Compound, Space group, System, Method, Remark, "First (lowest) phonon-scattering resonance frequency, from phase shifts, whether sharp or broad [THz]"
corundum-type gallium sesquioxide, -, "Fe on the Ga site (Fe_Ga), q = +2, spin state 2S = 3", r2SCAN + T-matrix, not checked against measurements; the defect's scattering is probably a little low; a charged defect's resonance can depend on the cell's size; leaves out scattering by the defect's spin or reorientation, 3.4
4H-carborundum, -, "Ag on the C site (Ag_C), 4H polytype, +3 charge state at the carbon h site", PBEsol (partly with r2SCAN force constants) + T-matrix, "not checked against measurements; the defect's scattering is probably a little low; a charged defect's resonance can depend on the cell's size; from a small supercell, whose images affect the defect strongly", 1.7
zinc blende Ge0.5Si0.5, -, "W on the Si site (W_Si), ordered model, q = -1, S = 1/2", r2SCAN + T-matrix, "not checked against measurements; leaves out scattering by the defect's spin or reorientation; the real, disordered material conducts heat much less well; the force constants are rough; sensitive to a small gap between the defect's levels", 1.9
β-trisilicon tetranitride, -, "P on the Si site (P_Si), q = -1, P displaced from the lattice site on relaxation, similar to a vacancy–interstitial complex", PBEsol (partly with r2SCAN force constants) + T-matrix, not checked against measurements; the defect's scattering is probably a little low; a charged defect's resonance can depend on the cell's size; this method makes the pure crystal's conductivity far too high, 5.1
ZnInGaO4 (IGZO), R3m, "Zr on the Zn site (Zr_Zn), ordered structure, +2 charge state", HSE06 (partly with r2SCAN force constants) + T-matrix, "not checked against measurements; the defect's scattering is probably a little low; a charged defect's resonance can depend on the cell's size; the real, disordered material conducts heat much less well", 5.5
alpha-Al2O3, R-3c, "interstitial Si, charge +2", r2SCAN + T-matrix, not checked against measurements; the defect's scattering is probably a little low; a charged defect's resonance can depend on the cell's size, 4.9
c-elemental silicon, -, "Fe on a lattice site (Fe_Si), charge state -1, 1 unpaired electron", PBEsol (partly with r2SCAN force constants) + T-matrix, "not checked against measurements; leaves out scattering by the defect's spin or reorientation; rough, as its electronic state depends on the k-points", 1.6
zinc-blende GaP, F-43m, "interstitial Zn, charge +2", r2SCAN + T-matrix, not checked against measurements; the defect's scattering is probably a little low; a charged defect's resonance can depend on the cell's size, 4.0
MgO, Fm-3m, "Zn on Mg's site, neutral", PBEsol (partly with r2SCAN force constants) + T-matrix, not checked against measurements, 4.9
cubic boron monoarsenide, F-43m, "Ga on the B site (Ga_B), electrically neutral", HSE06 (partly with r2SCAN force constants) + T-matrix, not checked against measurements, 3.8
BN, F-43m, "Mo on B's site, charge +1, 2 unpaired electrons", r2SCAN + T-matrix, not checked against measurements; the defect's scattering is probably a little low; a charged defect's resonance can depend on the cell's size; leaves out scattering by the defect's spin or reorientation, 4.7
diamond (carbon), -, "vanadium on a lattice site, electrically neutral, paramagnetic with 1 unpaired e⁻", r2SCAN + T-matrix, "not checked against measurements; leaves out scattering by the defect's spin or reorientation; rough, as its electronic state depends on the k-points", 5.8
wurtzite AlN, P63mc, "interstitial Zn, neutral", PBEsol (partly with r2SCAN force constants) + T-matrix, not checked against measurements, 2.6
monoclinic hafnium(IV) oxide, -, "Sc on the Hf site (Sc_Hf), defect charge of -1", r2SCAN + T-matrix, not checked against measurements; the defect's scattering is probably a little low; a charged defect's resonance can depend on the cell's size; the host's anharmonic force constants fit less well than usual, 4.4
alpha-gallium mononitride, -, "B on the N site (B_N), q = +4, B displaced from the lattice site on relaxation, similar to a vacancy–interstitial complex", HSE06 (partly with r2SCAN force constants) + T-matrix, "not checked against measurements; the defect's scattering is probably a little low; a charged defect's resonance can depend on the cell's size; from a small supercell, whose images affect the defect strongly; the force constants are rough", 2.3
zinc blende gallium(III) antimonide, -, "V_Ga, defect charge of -3", r2SCAN + T-matrix, not checked against measurements; the defect's scattering is probably a little low; a charged defect's resonance can depend on the cell's size; a lower structure may have been missed; this charge state may not be the stable one, 2.8